First-principles data

| Crystal | Case | Functional | Remark | Quadrupole coupling C_Q of ⁶⁷Zn [MHz] |
|---|---|---|---|---|
| a-InGaZnO$_{4}$ | Zn atom (bonded to 4 O; 4.00 Å from the defect) at an O vacancy holding one H (charge -1; as H on metal; the missing O was bonded to 1 In, 1 Ga and 2 Zn; nearest metals Ga at 1.7 Å, Zn at 2.0 Å, Zn at 2.4 Å, In at 3.1 Å and Ga at 3.2 Å) | LAK on r2SCAN geometries | such values missed their lab check; a learned potential made the glass; it may ionize in a larger cell; metals trap two of the electrons, and in HSE06 such forms are almost never as stable as charge +1; the sign means little, as η is near 1 | 19.3 |